Crystal; Space group; Case; Method; Remark; Result
SiO2 on the polar faces of 4H-SiC; -; "O vacancy with added F (charge +1; 0.9 Å into the amorphous SiO2 from the interface at the Si face (0001) of 4H-SiC; nearest its centre are F at 0.0 Å, Si at 1.7 Å and Si at 1.8 Å) in a stack"; PBEsol on HSE06 geometries; "atoms' shifts narrowly missed their lab check; one small model of the interface"; "initial-state Si 2p binding-energy shift caused by the defect (mean over 2 atoms 3.5 Å from the defect's centre) 0.45 eV; initial-state O 1s binding-energy shift caused by the defect (one atom 3.5 Å from the defect's centre) 0.45 eV; initial-state Si 2p binding-energy shift caused by the defect (mean over 2 atoms 3.6 Å from the defect's centre) 0.45 eV"
amorphous In-Ga oxide (In:Ga = 1:2); -; O atom (bonded to 1 In and 2 Ga at 1.83 to 2.14 Å), defect-free, quenched sample 3; HSE06 on r2SCAN geometries; "such values missed their lab check; a learned potential made the glass"; quadrupole coupling C_Q of ¹⁷O 5.04 MHz
ordered Hf0.5Zr0.5O2; #7; substitutional Al impurity at the Zr site complexed with a H interstitial defect, total spin moment of 0 μB in the 0 charge state and 1 μB in the -1 charge state; HISS; "one charge is never the lowest (negative U); such barriers missed their lab check, and real ones can be far lower"; classical capture barrier from the configuration-coordinate curves (electron capture at charge 0) 0.09 eV
amorphous In-Ga-Zn oxide (In:Ga:Zn = 1:3:2); -; "O atom (of a hydroxyl; neighbours Ga at 2.05 Å (which has 3 O), Zn at 2.11 Å (4 O), In at 2.34 Å (6 O); H at 0.983 Å; 0.98 Å from the defect) at interstitial H (charge -1; as a hydroxyl; nearest metals Ga at 2.3 Å, Zn at 2.4 Å, Zn at 2.7 Å, In at 2.8 Å and Ga at 2.8 Å)"; HSE06 ΔSCF on r2SCAN geometries; "a learned potential made the glass; metals trap two of the electrons, and in HSE06 such forms are almost never as stable as charge +1; includes a lasting rearrangement of the glass; without the cell's charged background, about 0.2 eV higher per unit of positive charge"; core-level O 1s binding-energy shift (relative to its element's mean in the defect-free film) 1.40 eV
single Mg adatom at a B-type step on Mg(0001); -; -; transition-state theory on RPBE with r2SCAN+rVV10's prefactor; "the same calculation in r2SCAN+rVV10 missed its lab check on barriers; only a scale, as the barrier is under 3 kT"; "rate per path of hopping on the terrace (25 °C) 9.7e+11 s⁻¹; rate per path of hopping on the terrace (100 °C) 1.1e+12 s⁻¹; rate per path of hopping on the terrace (250 °C) 1.2e+12 s⁻¹; rate per path of hopping on the terrace (400 °C) 1.3e+12 s⁻¹"
monoclinic ZrO2; P21/c; Ca on Zr's site next to Cl on O's site, charge 0, spin 1/2, on the O site with 3 Zr at a mean 2.09 Å, about C1 symmetry, nucleus: Zr with 6 O at 2.06 to 2.19 Å and 1 Cl at 2.48 Å, 4.42 Å from the atom with the most spin; PBEsol on HSE06 geometries; this charge is never the stable one; "quadrupole coupling eQVzz/h of ⁹¹Zr -32.3 MHz; net spin on the atom (in its Voronoi cell) 0.003 electrons"
Ru2Al3; I4/mmm; Fe migration by the vacancy mechanism, on Ru's site, paired with a vacancy of Ru; RPBE on r2SCAN geometries; "not checked against measurements; an upper bound; activation energies built on it missed their lab check"; "migration barrier (within the (001) plane) 2.96 eV; upper bound on the migration barrier (in all three dimensions) 5.59 eV; top of the highest hop in which the guest moves (above the lowest guest-vacancy pair) 2.30 eV"
uncovered (100) face of copper; -; "surface Cu atom (bonded to 8 Cu, and to Cl of the adsorbate; 0.1 Å above the adsorbate-free surface's top heavy atom; one of 2 alike) beside intact adsorbed BCl3, adsorbed at a surface density of 0.99 × 10¹⁴ per cm²"; r2SCAN+rVV10; -; "shortest bond length Cu-Cu 2.46 Å; longest bond length Cu-Cu 2.60 Å; bond length Cu-Cl (to the adsorbate) 2.49 Å"